crystal & space group & theory & mean density of states in a window of roughly ±0.4 eV centred on EF [states/eV per atom] \\
\hline
D024 TiPd3 & P63/mmc & rev-vdW-DF2 & 0.531 \\